First-principles data

2H-GaP
functional: AM05
harmonic mean of the directional hole effective masses: 0.255 mₑ
experiment: GaP (zincblende, F-43m): hole mass 0.5 m_e (300 K)

3C-SiC, +3.6% shear, axes [001] and [110]
functional: PBEsol
harmonic mean of the directional hole effective masses: 0.514 mₑ
energy difference ΔE with respect to the unstrained lattice: 10.21 meV/atom
shear stress τ: 8.771 GPa
experiment: unstrained SiC (3C, F-43m): hole mass 0.45 m_e

defect chalcopyrite CdGa$_2$Te$_4$ (I$\bar{4}$)
functional: PBEsol
harmonic mean of the directional hole effective masses: 0.195 mₑ
Hill shear modulus: 17.47 GPa
E$_{VRH}$: 44.04 GPa
second-order elastic constant C$_{11}$: 44.67 GPa
second-order elastic constant C$_{12}$: 19.06 GPa

C2 Si1 Ti1 (P3m1)
functional: LDA
harmonic mean of the directional hole effective masses: 0.300 mₑ

KI (Fm-3m)
functional: PBE+D3(BJ)
harmonic mean of the directional hole effective masses: 1.014 mₑ

Al1 H1 O2 (Pmn2$_1$)
functional: PBE
remark: doubtful
harmonic mean of the directional hole effective masses: 1.142 mₑ

Ga2YN3 (I-4m2)
functional: LDA
harmonic mean of the directional hole effective masses: 0.882 mₑ

2H-SnS$_2$ (P$\bar{3}$m1)
functional: PBE+D3(BJ)
harmonic mean of the directional hole effective masses: 0.666 mₑ
Hill shear modulus: 23.23 GPa
E$_{VRH}$: 57.27 GPa
second-order elastic constant C$_{11}$: 126.4 GPa
second-order elastic constant C$_{12}$: 32.86 GPa